Simulation summary

- NaLiNb2O6 (R3): revPBE (remark: doubtful: it includes the strain energy of another functional's geometry) heat of formation -2.42 eV per atom
- Ru3Rh (P-6m2): PBEsol heat of formation 0.00 eV per atom
- FeB-type MnB (Pnma): PBEsol heat of formation -0.55 eV per atom [experimental value: formation enthalpy -75.3 kJ/mol, or -0.39 eV/atom (orthorhombic, 298.15 K)]
- Pb3GeSe4 (P4/mmm): SevenNet-0 (machine-learned potential) heat of formation -0.45 eV per atom